First-principles data

According to DFT-PBEsol, W2PtIr in Amm2 has a lowest optical phonon frequency at Γ (imaginary shown as negative) of 82.38 cm^-1, an electron-phonon interaction constant lambda of 0.609 and an electron mean free path at room temperature of 3.030 nm.

According to mTASK, HgCd3Se2Te2 in Cmm2 has an electron band mass of 0.11 m₀.

At the DFT-PBEsol level, AgCs2Cl in P4/mmm shows a total (electronic + ionic) dielectric constant of 9.5.

At the DFT-r2SCAN level, Zn3BeSe3Te in R3m (remark: without LO-TO splitting) shows a top zone-centre optical mode of 482 cm^-1.

According to DFT-r2SCAN, Au2Nb in I4/mmm has a product of resistivity and electron mean free path in the ab plane of 13.16 10⁻¹⁶ Ω m² and a ρλ product along [001] of 13.35 10⁻¹⁶ Ω m².

According to DFT-PBEsol, BaSi2 in P6/mmm (+1% uniaxial strain along [11-20], other dimensions held) has a mean density of states in a window of roughly ±0.2 eV centred on E_F of 0.592 states/eV per atom, an average v_F of 5.454 10⁵ m/s, a strain energy of 0.750 meV atom⁻¹ and an applied uniaxial stress (σ > 0 for tension) of 0.704 GPa.

According to DFT-HSE06, Pb2BaI6 in R-3m has a calculated electronic band gap of 2.95 eV.

At the PET-MAD-S 1.6 (machine-learned potential) level, ordered In0.25Ga0.5Al0.25As in P3m1 shows a ΔH_f of -0.44 eV per atom.